[HSE] AlGaSe2 [I4/mcm, #140], +1.5% biaxial strain in the (001) plane: computed band gap = 0.64 eV
[DFT-LDA] VNb2TaSi4 [Pmmm], at 12 GPa: density of states within about 0.2 eV of the Fermi level = 0.559 states/eV per atom
[r²SCAN+D3(BJ)] Ga4TeS3 [Pm, #6], +2.25% shear strain between [100] and [010] (remark: doubtful): mean electron effective mass = 0.25 m_e
[GGA-PBEsol] cuprous ferrite [C2/m, #12], -1.2% biaxial strain in the (001) plane (remark: doubtful): energy relative to the unstrained cell = 1.471 meV/atom